DFT results

1. S solute at the Σ7(321)[-111] STGB of fcc Ir, one solute atom per 0.83 nm²: DFT-r2SCAN (remark: only its sign was checked against measurements) solute-induced change in the work of separation per solute atom in the Rice-Wang model, lowest-energy site on either fracture surface (negative = embrittling) -3.10 eV, areal change in separation energy caused by the solute, for the most favorable site on either fracture surface -0.60 J/m²
2. BH2N(C(CH3)(NCH(CH3)2))(CH(CH3)2) adsorbed on Co(0001): rev-vdW-DF2 (remark: this method missed its lab check on binding energies) harmonic ΔG_ads at 200 °C, 10 Pa -0.71 eV, harmonic ΔG_ads at 300 °C, 10 Pa -0.38 eV, harmonic ΔG_ads at 400 °C, 10 Pa -0.05 eV
3. SiPh(OMe)3 adsorbed on amorphous Al2O3 with 7.2 OH per nm², coverage 0.45 per nm², intact: ωB97M-V//r2SCAN+rVV10 (remark: not checked against measurements; one small patch, and a learned potential made the glass; the surface is metastable, as it has a lower form) ΔE_ads (negative means binding) -1.79 eV
4. monolayer H-WSTe (S–W–Te, S side down) stacked on monolayer WSe₂ in the AbA CbC configuration, sites lettered from the bottom, anions in capitals, strained to a common lattice: HSE06-D3(BJ) on r2SCAN+rVV10 geometries (remark: not checked against measurements; sensitive to the layer spacing, which this method didn't relax) total energy relative to the AbA BaB configuration 13.17 meV per unit cell